Calculated properties

DFT-r2SCAN run on Sc₆NiRu₂Ir₃ in C2/m, #12 finished: minimum first-shell distance around Ir = 2.759 Å, first-shell Ir bond distance (max.) = 2.770 Å
DFT-r2SCAN run on MnIr₂ in Cmmm, #65, +3.6% uniaxial deformation along [010], cell otherwise fixed (remark: doubtful: two programs disagree under PBEsol) finished: minimum first-shell distance around Ir = 2.680 Å